* gaseous SbO(OH)2, name: dihydroxooxoantimony: binary-encounter-Bethe (BEB) theory on Hartree-Fock orbitals with an ωB97M-V threshold (remark: this method missed its lab check) peak electron-impact total ionization cross section (TICS) 8.21 Å²
* gaseous InMeF(dmp), name: (3-dimethylaminopropyl)fluoro(methyl)indium: binary-encounter-Bethe (BEB) theory on Hartree-Fock orbitals with an ωB97M-V threshold (remark: this method missed its lab check) peak electron-impact total ionization cross section (TICS) 22.2 Å²
* gaseous Ir(CO)2(NO), name: dicarbonyl(nitrosyl)iridium: binary-encounter-Bethe (BEB) theory on G0W0 levels//ωB97X-D3(BJ) (remark: not checked against measurements) peak electron-impact total ionization cross section (TICS) 15.8 Å², electron energy at the peak of the ionisation cross section 84 eV
* gaseous SiMe2(SiH3), name: dimethyl(silyl)silicon: binary-encounter-Bethe (BEB) theory on Hartree-Fock orbitals with an ωB97M-V threshold (remark: this method missed its lab check) peak electron-impact total ionization cross section (TICS) 14.0 Å²
* gaseous Ni(O)H, name: hydridooxonickel: binary-encounter-Bethe (BEB) theory on G0W0 levels//ωB97X-D3(BJ) (remark: not checked against measurements; a ground state's spin is unsure) peak electron-impact total ionization cross section (TICS) 5.42 Å², electron energy at the peak of the ionisation cross section 108 eV
* gaseous PH, name: phosphorus monohydride: binary-encounter-Bethe (BEB) theory on Hartree-Fock orbitals with an ωB97M-V threshold (remark: this method missed its lab check) peak electron-impact total ionization cross section (TICS) 4.38 Å²
* gaseous Ru(acac)2, name: bis(acetylacetonato)ruthenium: binary-encounter-Bethe (BEB) theory on G0W0 levels//ωB97X-D3(BJ) (remark: not checked against measurements) peak electron-impact total ionization cross section (TICS) 39.5 Å², electron energy at the peak of the ionisation cross section 78 eV
* gaseous SiF(OH)3, name: fluorotrihydroxysilane: binary-encounter-Bethe (BEB) theory on G0W0 levels//ωB97X-D3(BJ) (remark: this method missed its lab check) peak electron-impact total ionization cross section (TICS) 9.24 Å²